According to r2SCAN+rVV10, the reaction OH* + CF3C2H4SH → C3H4F3S* + H2O on OH-terminated amorphous Al2O3 (7.2 OH nm⁻²) (simulation cell cross-section 1.11 nm²) (remark: one patch of a glass that a learned potential made; the slab has a lower form) has an Al–S bond length of the newly formed bond in the product of 2.25 Å.